First-principles data

crystal	symmetry	functional	remark	result
Ca$_{2}$Ni	I4/mcm, tetragonal	PET-OMat-S (machine-learned potential)	-	volume 26 Å³/atom
Ta$_{2}$Hf$_{3}$VC$_{3}$	P3m1, trigonal	r2SCAN+D3(BJ)	-	formation energy -0.6 eV/atom
monocalcium gallate	Fd$\bar{3}$m, cubic	BEEF-vdW	-	elastic constant C44 73.78 GPa; Poisson's ratio (Hill average) 0.375
ZrWSeTe$_{3}$	P3m1, trigonal	HSE06	-	theoretical band gap 0.0 eV
LaCoPoO$_{6}$	P312, trigonal	PBEsol+U	-	theoretical smallest direct gap 1.695 eV
HfTiO	P3m1, trigonal	MACE-MPA-0 (machine-learned potential)	-	lowest optical phonon at the zone centre (negative if imaginary) 114.4 cm⁻¹
SrGdO$_{4}$	Cm, monoclinic	PBEsol	doubtful: the cells may be in different spin or electronic states, so their differences needn't come from the stated change; without LO-TO splitting	highest zone-center phonon frequency 1048 cm-1
PtSnS$_{2}$Te$_{2}$	P3m1, trigonal	r²SCAN	-	density of states within about 0.2 eV of the Fermi level 0.213 states/eV per atom